According to r2SCAN, KNaLiP [P-3m1, #164] has a formation enthalpy of -0.5 eV per atom.
According to phonons alone in r²SCAN, at 300 K, YbGa3 [P6_3/mmc, #194] has a r2SCAN electron mean free path at room temperature of 5.4 nm.
At the r2SCAN level, LuPd2Sb [Fm-3m, #225] shows a crystallographic density D_x of 11.28 g/cm³, a decomposition energy (negative if stable) of 114 meV per atom, a cohesive energy E_c of 4.64 eV per atom and a N(E_F) of 0.26 per eV per atom.
At the HSE06 level, AlIBr4 [C2/c, #15] shows a calculated E_gap of 2.4 eV.
According to r2SCAN, MgP2O6 [C2, #5] has an IR intensity of the strongest mode of 1363 km/mol per formula unit, a total IR intensity per unit volume of 51.17 km/mol per Å³, a strongest IR peak intensity normalized to the sum of all IR intensities of 22 % and a highest Γ-point phonon frequency without LO–TO splitting of 1271 cm⁻¹.
At the r2SCAN level, CoTh2N3 [Immm] shows a crystallographic density D_x of 11.10 g/cm³, a decomposition energy (negative if stable) of -1 meV per atom, a cohesive energy E_c of 6.60 eV per atom and a N(E_F) of 0.20 per eV per atom.
At the r2SCAN level, Zn3WN4 [P-43m, #215] shows a m_h* along the heaviest direction of 1.13 m_e, an energy separation between the highest and second-highest valence bands at the VBM k-point of 1.53 eV, a closest approach in energy of the next band to the lowest conduction band in the vicinity of the CBM of 0.00 eV, a minimum splitting between the top two valence bands near the VBM of 0.97 eV, a mean effective mass m* of the heavier charge carrier of 1.13 m_e and a heavier-to-lighter carrier mean effective mass ratio of 1.03.
At the r²SCAN, quasi-harmonic to first order level, RbNbWO6 [P41] shows a mean linear thermal expansion coefficient at room temperature from r2SCAN of 1.7 ppm/K, a r2SCAN-calculated mean Grüneisen constant at room temperature of 0.22, a (∂P/∂T)_V at room temperature (r2SCAN) of 0.45 MPa/K, a linear thermal expansion coefficient along the a axis at room temperature (r2SCAN) of 13.8 ppm/K, a linear thermal expansion coefficient along the b axis at room temperature (r2SCAN) of 13.8 ppm/K and a thermal expansion coefficient along the c axis at room temperature calculated with r2SCAN of -22.4 ppm/K.
According to r2SCAN, Mg3B5C [P-62m, #189] has a crystallographic density D_x of 2.80 g/cm³, a decomposition energy (negative if stable) of 4 meV per atom, a cohesive energy E_c of 5.04 eV per atom and a N(E_F) of 0.10 per eV per atom.
According to HSE06, HfSnO4 [P2_12_12, #18] has a calculated E_gap of 4.9 eV.
At the r²SCAN+rVV10 level, LiSrSb [P6_3/mmc, #194] shows a crystallographic density D_x of 4.31 g/cm³, a decomposition energy (negative if stable) of 10 meV per atom and a cohesive energy E_c of 3.25 eV per atom.
According to phonons alone in r²SCAN, at 300 K, CsRu2As2 [I4/mmm, #139] has a r2SCAN electron mean free path at room temperature of 6.8 nm.
According to r2SCAN, KNa4InO4 [P-42m, #111] has a formation enthalpy of -1.4 eV per atom.
According to r²SCAN+rVV10, Cd3I4BrCl [Pmmn] has a crystallographic density D_x of 5.37 g/cm³ and a cohesive energy E_c of 2.20 eV per atom.
According to r²SCAN+rVV10, Ca5Tl4F2 [I4/mmm] has a net transport spin polarization along the majority-spin direction of 0.0 %, an RMS Fermi velocity v_F,rms of 8.41 10⁵ m/s, a ħω_p (minimum over directions) of 1.65 eV, an electron mean free path–resistivity product λρ_0 of 18.8 10⁻¹⁶ Ω m², a (ρλ)_min (best transport axis) of 13.5 10⁻¹⁶ Ω m² and a resistivity times electron mean free path along the axis where the product is largest of 88.6 10⁻¹⁶ Ω m².
At the r2SCAN level, CsBrCl4 [P-1, #2] shows a formation enthalpy of -0.9 eV per atom.
At the HSE06 level, GaAl11O17 [P6_3/mmc, #194] shows a calculated smallest direct band-gap energy E_g,dir of 5.66 eV.
According to HSE06, LiAgBeF4 [I-4, #82] has a calculated smallest direct band-gap energy E_g,dir of 5.06 eV.
At the r2SCAN level, Li2SrMg5P2 [P4/nmm, #129] shows a crystallographic density D_x of 2.24 g/cm³, a cohesive energy E_c of 2.56 eV per atom and a N(E_F) of 0.22 per eV per atom.
At the r2SCAN level, NaVMoO6 [Cm, #8] (remark: without LO-TO splitting) shows a top zone-centre optical mode of 998 cm⁻¹.
According to a learned potential, harmonic, on a structure that the potential relaxed and DFT didn't, BaGaH5 [F-43m] has a minimum optical mode frequency at Γ from a machine-learning force field (MLFF, imaginary modes negative) of 125 cm⁻¹, a highest zone-centre mode wavenumber from an ML force field neglecting LO/TO splitting of 1884 cm⁻¹, a phonon ω_min over cell-doubling q (ML potential, < 0 if imaginary) of 49 cm⁻¹, a frequency of the most unstable phonon mode with a machine-learned interatomic potential (negative, or 0 if all modes are stable) of 0 cm⁻¹, a highest phonon frequency from a machine-learned interatomic potential of 1884 cm⁻¹ and a MLIP-predicted mean phonon wavenumber of 737 cm⁻¹.
At the r2SCAN level, ScZn2Ga3 [P-3m1, #164] shows a calculated E_gap of 0.0 eV.
At the r2SCAN level, Y5Ac4Rh3Au3 [R3, #146] shows a magnetic moment of 0.0 μ_B/atom.
At the r2SCAN level, WIrPt [Pnma, #62] shows a crystallographic density D_x of 21.09 g/cm³, a cohesive energy E_c of 7.13 eV per atom and a N(E_F) of 0.597 per eV per atom.
According to r2SCAN, NaNbO3 [R3m, #160] has a static dielectric constant κ of 57. In the lab, NaNbO3 (Pbcm) shows a static permittivity of 209 (approximate value).
According to r2SCAN, GeB5O7F3 [Cc, #9] has a formation enthalpy of -2.5 eV per atom.
According to r2SCAN, Si15N19 [C2/m, #12] has a magnetic moment of 0.0 μ_B/atom.
According to r2SCAN, TiSi [Cmcm] has a phonon-limited resistivity at room temperature along the most conductive direction (r2SCAN) of 15.02 μΩ·cm, a resistivity ratio of the least conductive to the most conductive direction at the r2SCAN level of 1.28, an electrical resistivity due to phonon scattering at 77 K, calculated with Ziman's formula and the r2SCAN functional of 1.30 μΩ·cm, a r2SCAN phonon-limited TCR at room temperature of 0.42 % per K, a Drude relaxation time at room temperature (r2SCAN) of 30.5 fs and a r2SCAN plasma frequency of 3.07 eV.
According to linear response in PBEsol, Ti2RuRh [Fm-3m] has an electron-phonon coupling strength of 0.73.
According to r2SCAN, Pb2MgTeO6 [R-3] has a magnetic moment of 0.0 μ_B/atom.
At the PBE level, BiVO4 [Cmcm] shows a formation enthalpy of -1.9 eV per atom.
At the r²SCAN+rVV10 level, K2TeOF4 [Cmcm] (remark: without LO-TO splitting) shows a top zone-centre optical mode of 862 cm⁻¹.